corundum (aluminum oxide), nitrogen–carbon complex (N_O–C_O), charge +2, spin 1/2, about C1 symmetry, nucleus: Al with 5 O at 1.86 to 2.00 Å and 1 N at 1.96 Å, 2.86 Å from the atom with the most spin
functional: r2SCAN on HSE06 geometries
remark: the isotropic part lacks core polarization
isotropic component of the aluminum-27 hyperfine interaction: 29.3 MHz
²⁷Al anisotropic hyperfine constant b (A∥ = a + 2b): 2.31 MHz

tungsten disilicide (WSi2) (#139), C11b, [100](013) shear, all other σ_ij = 0
functional: RPBE
Cauchy shear stress τ under 1.4% shear deformation: 2.74 GPa
Cauchy shear stress τ under 3.5% shear deformation: 6.80 GPa
Cauchy shear stress τ under 7% shear deformation: 13.1 GPa
Cauchy shear stress τ under 10.5% shear deformation: 18.6 GPa
Cauchy shear stress τ under 14% shear deformation: 23.0 GPa
Cauchy shear stress τ under 17.5% shear deformation: 25.8 GPa

gas-phase electron-impact dissociative ionization VF4 + e⁻ → F⁺ + VF3 + 2e⁻
functional: PBE0-D3(BJ)//ωB97X-D3(BJ)
remark: not checked against measurements; a structure keeps a stray imaginary mode
0 K thermochemical threshold energy: 21.98 eV

the aqueous equilibrium [Mg(H2O)6]²⁺ + NH3 ⇌ [Mg(NH3)(H2O)5]²⁺ + H2O
functional: r2SCAN-D4/SMD//B3LYP-D4 with 12 explicit outer waters
remark: the same calculation in ωB97M-V/SMD missed its lab check; the method's mean absolute error on like measurements is 1.9 log units
base-10 logarithm of the binding constant K at 25 °C: 1.5